DFT results

Compound	Symmetry	Theory	Remark	Result
Sr2NiN2	I4/mmm	r2SCAN+rVV10	the magnetic order is undecided	largest atomic moment 1.06 μB; magnetisation 0.00 T
Fe3Pt2	P4/mmm	r2SCAN	-	density 13.69 g/cm³; energy above competing phases 16 meV/atom; cohesive energy 5.34 eV/atom; states at Fermi level 0.63 per eV per atom